| Formula | System | Theory | Remark | ¹⁷O NMR quadrupolar coupling parameter C_Q [MHz] |
|---|---|---|---|---|
| amorphous-phase InGaZnO<sub>4</sub> | O atom (bonded to 2 In, 1 Ga and 1 Zn; 3.24 Å from the defect) at an O vacancy holding one H (charge +1; as H on metal; the missing O was bonded to 2 Ga and 1 Zn; nearest metals Zn at 2.2 Å, Ga at 2.2 Å, Ga at 2.4 Å, Zn at 2.8 Å and Ga at 3.2 Å) | LAK on r2SCAN geometries | such values missed their lab check; a learned potential made the glass | -3.00 |